DFT results

r²SCAN predicts that ordered Na0.5Li1.5PaS3 (space group C2/m) has a nearest neighbours (Pa–S) of 2.58 Å, a nearest neighbours (Li–S) of 2.64 Å and a nearest neighbours (Na–S) of 2.82 Å.
r2SCAN+rVV10 gives the plutonium chloride Pu2Cl5 (space group C2/c) a nearest neighbours (Pu–Cl) of 2.81 Å.
r2SCAN+rVV10 gives the radium calcium sulfide Ra4CaS5 (space group R-3m) a nearest neighbours (Ca–S) of 3.00 Å and a nearest neighbours (Ra–S) of 3.26 Å.
r²SCAN gives BaSrEuBiO6 (space group P-1) a nearest neighbours (Bi–O) of 2.10 Å, a nearest neighbours (Eu–O) of 2.26 Å, a nearest neighbours (Sr–O) of 2.56 Å and a nearest neighbours (Ba–O) of 2.68 Å.